At the PBE0@PBE level, BaSrHf2O6 (#225) shows a computed bandgap energy of 6.16 eV.
At the DFT-PBE level, Fe4NiPtB6 (#12) (superlattice with 2/2 periodicity) shows a largest on-site spin moment of 0.899 Bohr magnetons.